[r²SCAN] trigonal NbSSe (space group P-3m1), P-3m1-type order, 15% pairs of dissimilar atoms (remark: doubtful: it includes the strain energy of another functional's geometry): energy per atom referenced to the P-6m2-ordered phase with 30% unlike pairs = 1.126 meV per atom
[GGA-PBE] tetragonal ordered Mg0.75Cd0.125Zn0.125O (space group P4/mmm), -2% uniaxial strain parallel to [001]: hole eff. mass (directional harmonic avg.) = 0.668 m0
[WC] cubic PdPtCu6 (space group Fm-3m): Fermi-level density of states = 0.409 states/eV per atom
[GGA-PBE] L12 Ni3Mn (space group Pm-3m): density of states within about 0.2 eV of the Fermi energy = 1.092 states/eV per atom, Fermi-surface average of v_F = 2.461 10⁵ m/s, spin polarization around the Fermi energy = 12.58 %, maximum site-projected spin moment = 3.040 Bohr magnetons [observed: ordered moment 3.2 μB (for Mn, ordered alloy)]